Formula	System	Functional	Remark	Diagonal component of the isotropic elastic dipole tensor, P_11 = P_22 = P_33 (positive for lattice expansion) [eV]
face-centered cubic Rh	Li_Rh center	RPBE	the same calculation in PBEsol missed its lab check	-2.5